According to r2SCAN, tetragonal AgPt2F11 in I4/mcm, tetragonal has an electron occupation of the 4d subshell per silver atom of 9.7, a mean energy of the filled silver 4d states measured from the Fermi level of -0.92 eV, an electron occupation of the 5d subshell per platinum atom of 7.1, a mean energy of the filled platinum 5d states measured from the Fermi level of -4.27 eV, an electron occupation of the 2p subshell per fluorine atom of 5.5 and a mean energy of the filled fluorine 2p states measured from the Fermi level of -3.42 eV.
At the r2SCAN+U level, orthorhombic NiCoGeO4 in Imma, orthorhombic shows an electron effective mass of 0.36 m_0.
According to HSE06, triclinic Sr2HIO6 in P1, triclinic has a computed lowest direct bandgap of 4.41 eV, a computed band gap with SOC of 4.41 eV and a computed Eg^dir (with SOC) of 4.41 eV.
According to r2SCAN, trigonal Fr2Pb2Ge2O7 in P-3m1, trigonal has an absolute value of the nuclear quadrupole coupling constant of germanium of 38.2 MHz and a Ge NQR frequency ν_NQR (highest line) of 6.37 MHz.